Task: estimate the r2SCAN+rVV10 result for TaTeSe [No. 156].
Answer: plasma frequency maximized over polarization directions 4.78 eV and mean plasma frequency ω_p,∥ parallel to the layers 4.78 eV

Q: What does r2SCAN+rVV10 give for Cu3Ga4Al [P4/mmm]?
A: The plasma frequency maximized over polarization directions is 7.61 eV and the plasma frequency anisotropy (ω_p,max − ω_p,min) is 1.55 eV.

Q: What does r2SCAN+rVV10 give for ZrAl3C3 [P63/mmc]?
A: The plasma frequency maximized over polarization directions is 5.16 eV and the plasma frequency anisotropy (ω_p,max − ω_p,min) is 4.16 eV.

Q: What does r2SCAN+rVV10 give for Zr2PCl2 [P63/mmc]?
A: The plasma frequency maximized over polarization directions is 3.40 eV and the plasma frequency anisotropy (ω_p,max − ω_p,min) is 2.92 eV.

Q: What does r2SCAN+rVV10 give for ZnLi6Si3 [No. 187]?
A: The plasma frequency maximized over polarization directions is 4.06 eV and the plasma frequency anisotropy (ω_p,max − ω_p,min) is 3.05 eV.

Q: What does r2SCAN+rVV10 give for BaTaN2 [P4/nmm]?
A: The plasma frequency maximized over polarization directions is 3.61 eV and the plasma frequency anisotropy (ω_p,max − ω_p,min) is 0.63 eV.

Task: estimate the r2SCAN+rVV10 result for InMoSi2 [No. 123].
Answer: plasma frequency maximized over polarization directions 3.83 eV and plasma frequency anisotropy (ω_p,max − ω_p,min) 2.64 eV

Q: What does r2SCAN+rVV10 give for Sn2Lu3Ge3 [No. 63]?
A: The plasma frequency maximized over polarization directions is 5.21 eV and the plasma frequency anisotropy (ω_p,max − ω_p,min) is 3.51 eV.

Q: What does r2SCAN+rVV10 give for Zn5Mo2ScC2 [No. 166]?
A: The plasma frequency maximized over polarization directions is 5.91 eV and the plasma frequency anisotropy (ω_p,max − ω_p,min) is 2.56 eV.

Task: estimate the r2SCAN+rVV10 result for RuY3I3 [No. 11].
Answer: plasma frequency maximized over polarization directions 1.33 eV and ratio of the second-smallest to the smallest plasma frequency 1.2